formula  system  theory  remark  result
amorphous InGaZnO_x (In/Ga/Zn molar ratio 1/2/1)  Ga atom (bonded to 5 O; to 4 O without the defect; 2.59 Å from the defect) at interstitial H (charge -1; as a hydroxyl; nearest metals Ga at 2.3 Å, In at 2.4 Å, Ga at 2.6 Å, Zn at 2.6 Å and In at 2.6 Å)  LAK on r2SCAN geometries  such values missed their lab check; a learned potential made the glass; metals trap two of the electrons, and in HSE06 such forms are almost never as stable as charge +1; includes a lasting rearrangement of the glass  quadrupole coupling C_Q of ⁷¹Ga 11.8 MHz
amorphous In-Ga-O with In:Ga = 1:1  Ga atom (bonded to 5 O and 1 H; to 5 O without the defect; 1.97 Å from the defect) at interstitial H (charge -1; as H on metal; nearest metals Ga at 1.6 Å, Ga at 2.0 Å, Ga at 2.8 Å, In at 3.2 Å and In at 3.2 Å)  LAK on r2SCAN geometries  such values missed their lab check; a learned potential made the glass; usually not the lowest form at this charge  quadrupole coupling C_Q of ⁷¹Ga 15.4 MHz
amorphous InGaZnO4 quenched at 270 K/ps  Ga atom (bonded to 4 O at 1.80 to 1.92 Å) (the lower in coupling of 2 such), defect-free, quenched sample 2  LAK on r2SCAN geometries  such values missed their lab check; a learned potential made the glass  quadrupole coupling C_Q of ⁷¹Ga -21.2 MHz
amorphous InGaZnO_x (In/Ga/Zn molar ratio 1/3/2)  Ga atom (bonded to 4 O; 3.06 Å from the defect) at an O vacancy holding two H (charge 0; as two H on metals; the missing O was bonded to 2 In and 1 Ga; nearest metals In at 1.8 Å, Ga at 1.8 Å, In at 2.3 Å, Ga at 3.1 Å and Ga at 3.2 Å)  LAK on r2SCAN geometries  such values missed their lab check; a learned potential made the glass  quadrupole coupling C_Q of ⁷¹Ga 12.6 MHz
amorphous InGaZnO_x (In/Ga/Zn molar ratio 1/4/1)  Ga atom (bonded to 4 O at 1.81 to 1.86 Å), defect-free, quenched sample 2  HSE06 on r2SCAN geometries  such values missed their lab check; a learned potential made the glass  quadrupole coupling C_Q of ⁷¹Ga -10.6 MHz
amorphous InGaZnO_x (In/Ga/Zn molar ratio 2/1/1)  Ga atom (bonded to 5 O; 2.85 Å from the defect) at an O vacancy (charge +2; the missing O was bonded to 2 In and 2 Zn; nearest metals Zn at 2.2 Å, Zn at 2.4 Å, In at 2.5 Å, In at 2.7 Å and Ga at 2.9 Å)  r2SCAN meta-GGA  such values missed their lab check; a learned potential made the glass; includes a lasting rearrangement of the glass; the sign means little, as η is near 1  quadrupole coupling C_Q of ⁷¹Ga 10.0 MHz; field-gradient asymmetry η 0.97
amorphous InGaZnO_x (In/Ga/Zn molar ratio 3/1/2)  Ga atom (bonded to 4 O; to 5 O without the defect; 2.40 Å from the defect) at an O vacancy (charge +2; the missing O was bonded to 2 In, 1 Ga and 1 Zn; nearest metals In at 2.1 Å, In at 2.3 Å, Ga at 2.4 Å, Zn at 2.9 Å and Ga at 3.3 Å)  LAK on r2SCAN geometries  such values missed their lab check; a learned potential made the glass; includes a lasting rearrangement of the glass  quadrupole coupling C_Q of ⁷¹Ga 12.2 MHz
glassy Ga2O3  Ga atom (bonded to 5 O; to 4 O without the defect; 2.51 Å from the defect) at interstitial H (charge -1; as a hydroxyl; nearest metals Ga at 2.5 Å, Ga at 2.5 Å, Ga at 2.6 Å, Ga at 2.7 Å and Ga at 2.7 Å)  r2SCAN meta-GGA  such values missed their lab check; a learned potential made the glass; metals trap two of the electrons, and in HSE06 such forms are almost never as stable as charge +1; includes a lasting rearrangement of the glass  quadrupole coupling C_Q of ⁷¹Ga -15.1 MHz; field-gradient asymmetry η 0.76
amorphous Ga-Zn-O with Ga:Zn = 2:1  Ga atom (bonded to 4 O; 3.86 Å from the defect) at an O vacancy holding two H (charge 0; as two H on metals; the missing O was bonded to 3 Ga; nearest metals Ga at 1.9 Å, Ga at 2.0 Å, Ga at 2.4 Å, Ga at 3.3 Å and Ga at 3.4 Å)  LAK on r2SCAN geometries  such values missed their lab check; a learned potential made the glass  quadrupole coupling C_Q of ⁷¹Ga -27.7 MHz
amorphous In-Ga-Zn oxide (In:Ga:Zn = 1:1:4)  Ga atom (bonded to 4 O; 3.88 Å from the defect) at interstitial H (charge -1; as H on metal; nearest metals Zn at 1.6 Å, Zn at 1.7 Å, Zn at 2.9 Å, Ga at 3.2 Å and In at 3.5 Å)  r2SCAN meta-GGA  such values missed their lab check; a learned potential made the glass; usually not the lowest form at this charge; includes a lasting rearrangement of the glass  quadrupole coupling C_Q of ⁷¹Ga -14.8 MHz; field-gradient asymmetry η 0.46
amorphous In-Ga-Zn oxide (In:Ga:Zn = 2:1:3)  Ga atom (bonded to 5 O; to 4 O without the defect; 3.16 Å from the defect) at an O vacancy holding one H (charge -1; as H on metal; the missing O was bonded to 1 In and 2 Zn; nearest metals Zn at 1.9 Å, Zn at 2.2 Å, In at 2.4 Å, In at 2.8 Å and Zn at 3.1 Å)  LAK on r2SCAN geometries  such values missed their lab check; a learned potential made the glass; it may ionize in a larger cell; metals trap two of the electrons, and in HSE06 such forms are almost never as stable as charge +1  quadrupole coupling C_Q of ⁷¹Ga 12.7 MHz
amorphous InGaZnO_x (In/Ga/Zn molar ratio 4/2/3)  Ga atom (bonded to 5 O; to 4 O without the defect; 3.06 Å from the defect) at an O vacancy holding two H (charge +2; as one H on metal and a hydroxyl; the missing O was bonded to 3 In and 1 Zn; nearest metals In at 2.0 Å, Zn at 2.1 Å, In at 2.3 Å, In at 2.7 Å and Ga at 3.1 Å)  LAK on r2SCAN geometries  such values missed their lab check; a learned potential made the glass  quadrupole coupling C_Q of ⁷¹Ga 18.1 MHz